compound  space group  system  method  density of states N(E) averaged over approximately EF ± 0.2 eV [states/eV per atom]  strain energy per atom [meV per atom]  avg. in-plane stress (+ = tension) [GPa]
Si5C  P3m1  +0.8% biaxial strain in the (0001) plane  HSE06  0.015  1.586  1.873